- InGaZnO4 in a low-density amorphous state at 5.53 g/cm³, O atom (of those within 4 Å) whose 1s level changes most at an O vacancy holding one H (charge -1; with two electrons trapped on metals): r2SCAN ΔSCF (remark: not checked against measurements; a learned potential made the glass; some sites may ionize in a larger cell; some sites aren't minima in HSE06; some sites include a lasting rearrangement of the glass; most sites are probably less stable than at charge +1) 1-sigma scatter of the oxygen 1s core-electron binding energy shift (ΔCEBE) across 24 sites 0.57 eV